DFT results

With RPBE//r2SCAN+rVV10, we obtain for the reaction O-H* + SiH3(NsBu2) → O-SiH3* + HNsBu2 (first ligand exchange; NsBu2 = di-sec-butylamido) on amorphous SiO2 with 4.1 OH per nm² (1.45 nm² cell) (remark: r2SCAN+rVV10 missed its lab check on barriers; one patch of a glass that a learned potential made) an activation energy, taken as the largest minimum-to-saddle rise of 0.27 eV, a TS energy relative to isolated reactants of 0.59 eV, a reverse activation energy (largest rise from a minimum to a saddle point) of 0.56 eV and an overall barrier height including desorption, max(E_j − E_i) over all states i and later states j of 0.59 eV.